| compound | symmetry | functional | result |
|---|---|---|---|
| Zr<sub>2</sub>Al<sub>3</sub>Ni | R-3m, rhombohedral | HSE06 | formation energy -0.62 eV per atom |
| Pb<sub>3</sub>S<sub>2</sub>Te | P-3m1, trigonal | CHGNet 0.3.0 (machine-learned potential) | average volume per atom 29.8 Å^3/atom |